- α-cristobalite SiO2(101) with 4.9 single silanols per nm², band of the O-H stretch of weakly hydrogen-bonded OH bonded to Si (the higher in wavenumber of 2 such; one mode per cell) at the reacting site after the step La-O-H* + HfCl4 → La-O-HfCl3* + HCl (earlier: LaCp3 binds at O-H and loses Cp as CpH, then H2O replaces the grafted group's Cp with OH, releasing CpH (twice)), 1.6 nm² cell: rev-vdW-DF2 (remark: such values missed their lab check in r2SCAN+rVV10; the product may have lower forms) harmonic wavenumber 3582 cm-1
- HfO2 in Pca21, Ta on Hf's site next to interstitial H, charge -3, spin 1/2, about C1 symmetry, nucleus: O with 3 Hf at 2.10 to 2.24 Å and 1 Ta at 2.33 Å, 2.33 Å from the atom with the most spin: DD-PBE0 on HSE06 geometries (remark: the electron may be partly the host's own; the sign means little, as η is near 1) quadrupole coupling eQVzz/h of ¹⁷O -1.20 MHz